Simulation summary

[r2SCAN+rVV10 on rescaled r2SCAN geometries] Ti2AlN [P63/mmc], carbon trapped by the titanium vacancy, 3 Al and 3 Ti around the carbon atom (remark: not checked against measurements; the lowest interstitial has a host atom off its site, which may take a high barrier to reach; in the undisturbed crystal it would dissolve less, bind to vacancies more strongly and perhaps move faster; a site further from the vacancy may bind it more): ZPE-uncorrected E_bind(C_i–vacancy) with attraction taken as positive = -0.64 eV, C–vacancy binding energy (relative to interstitial C, positive for attraction, with r2SCAN ZPE correction) = -0.62 eV
[r²SCAN] iridium oxide [P42/mnm], carbon trapped by the iridium vacancy, nearest neighbors of C: 3 O (remark: not checked against measurements): ZPE-uncorrected E_bind(C_i–vacancy) with attraction taken as positive = 5.37 eV, Eb of interstitial C to the vacancy (with ZPE, Eb > 0 for attraction) = 5.34 eV